{"compound": "Ta2Cl", "space_group": "C2/m", "method": "LAK", "remark": "doubtful: it includes the strain energy of another functional's geometry", "formation energy [eV/atom]": -0.1}
{"compound": "RhAl3", "space_group": "P-6m2", "method": "PET-OMat-S (machine-learned potential)", "formation energy [eV/atom]": -0.4}
{"compound": "Mo7CrN8", "space_group": "P3m1", "method": "SevenNet-l3i5 (machine-learned potential)", "formation energy [eV/atom]": -0.4}
{"compound": "Zn2HfSnO6", "space_group": "R3", "method": "GGA-PBE", "formation energy [eV/atom]": -2.0}
{"compound": "Lu2NiSi3", "space_group": "P-6m2", "method": "PET-OMat-S (machine-learned potential)", "formation energy [eV/atom]": -0.7}
{"compound": "NiAuPd2In2", "space_group": "P3m1", "method": "GGA-PBEsol", "formation energy [eV/atom]": -0.3}
{"compound": "MgZnSe2", "space_group": "R-3m", "method": "PET-MAD-S 1.6 (machine-learned potential)", "formation energy [eV/atom]": -1.0}
{"compound": "ordered Al0.5In0.5CuO2", "space_group": "P-3m1", "method": "MACE-MPA-0 (machine-learned potential)", "formation energy [eV/atom]": -1.6}
{"compound": "Pt3Ni5Si4", "space_group": "P3m1", "method": "MACE-MPA-0 (machine-learned potential)", "formation energy [eV/atom]": -0.5}
{"compound": "ordered In0.2Sc0.6Al0.2N", "space_group": "Cm", "method": "r²SCAN", "formation energy [eV/atom]": -1.5}
{"compound": "pyrochlore Lu2Ti2O7", "space_group": "Fd-3m", "method": "GGA-PBEsol", "formation energy [eV/atom]": -3.4}
{"compound": "Ge2ZrNbO6", "space_group": "Pmm2", "method": "GGA-PBEsol", "formation energy [eV/atom]": -2.1}